Q: What does GGA-PBEsol give for YAsS in Pnma?
A: The bulk modulus K is 91 GPa.

Task: estimate the r2SCAN+D3(BJ)-ATM result for a Sb dopant on a Te site (Sb<sub>Te</sub>) in LaYO<sub>2</sub>Te in I4mm (1 in 5).
Answer: net spin magnetisation per cell 1 μ_B and maximum spin magnetic moment on a single atom 0.325 μ_B

Task: estimate the HSE result for the (11-20) SrMgZn surface in P-6m2 (12.0 Å film) (remark: doubtful: it includes the strain energy of another functional's geometry).
Answer: surface energy γ 0.63 J/m^2

Task: estimate the PET-OMAD-S+D3(BJ) (machine-learned potential) result for AgGa2AsTe2 in I-4m2.
Answer: volume 26.5 Å3/atom